With r2SCAN+rVV10, we obtain for SiSe [Cmc2_1, No. 36] a bulk modulus of 30 GPa. Calculations on Pb6Y2HfSn2Te13 [P-1, No. 2] with r2SCAN+rVV10 yield a bulk modulus of 33 GPa. With LDA, we obtain for Ta3ZnSi5 [C2, No. 5] a bulk modulus of 195 GPa. Calculations on CsZr2As2N [I4/mmm, No. 139] with r²SCAN yield a bulk modulus of 69 GPa. With r2SCAN+rVV10, we obtain for Rb3Ca2Br7 [I4/mmm, No. 139] a bulk modulus of 20 GPa. Calculations on ordered Ba0.875Sr2Ca0.125Fe2N4 [P1, No. 1] with r²SCAN yield a bulk modulus of 64 GPa. Calculations on TiMo3C4 [R3m] with r²SCAN yield a bulk modulus of 335 GPa. With r²SCAN, we obtain for ordered Ba0.25Ca0.75Mg2N2 [P-3m1, No. 164] a bulk modulus of 105 GPa. With r²SCAN, we obtain for ThCu [Cmcm, No. 63] a bulk modulus of 77 GPa. Calculations on TaMoC2 [P6_3/mmc, No. 194] with r²SCAN yield a bulk modulus of 335 GPa. Calculations on Fe3Si [Pm-3m, No. 221] with r²SCAN yield a bulk modulus of 169 GPa. Calculations on Cd2SnSiP4 [I-4] with r²SCAN yield a bulk modulus of 73 GPa. With r²SCAN, we obtain for Ni3Pt13Cu2 [P-31m, No. 162] a bulk modulus of 241 GPa. Calculations on K7LaRhTa7O24 [R3m, No. 160] with r²SCAN yield a bulk modulus of 190 GPa. With GGA-PBEsol, we obtain for TaAlGe [Cmcm, No. 63] a bulk modulus of 146 GPa. With r²SCAN, we obtain for La2Ga2Sb [R-3m, No. 166] a bulk modulus of 62 GPa.